With r2SCANh, we obtain for NaAgIn2Se4 (Aem2) (remark: doubtful: it includes the strain energy of another functional's geometry) a ΔE vs. I-4 order of 45.91 meV atom⁻¹.
With BEEF-vdW, we obtain for Li2BeSiTe4 (Ama2, No. 40) (remark: doubtful: it includes the strain energy of another functional's geometry) a ΔE vs. I-4 order of 129.1 meV atom⁻¹.